Calculated properties

crystal  space group  case  method  median free path of the heat carriers [nm]  median phonon group velocity (heat-carrying modes) [km/s]  median τ_ph (heat carriers) [ps]
Ba3MgPt2O9  P63/mmc, #194  absolute temperature 300 K  r²SCAN  27  2.4  11
Hf5Ge3  P63/mcm, #193  absolute temperature 300 K  r²SCAN  64  2.4  28